Mo₈Si₁₅As [P4mm, No. 99], dilute As dopant by DFT (LDA) → dissolution energy of the dopant 0.19 eV, dopant solution energy at the solubility limit 0.54 eV, ΔV per solute atom 2.5 Å^3
Sc₁₆CdGe₁₁ [P4̄, No. 81], dilute Cd dopant by DFT (r2SCAN) (remark: with the Cd on Sc) → dissolution energy of the dopant 1.26 eV, dopant solution energy at the solubility limit 1.26 eV, ΔV per solute atom 1.4 Å^3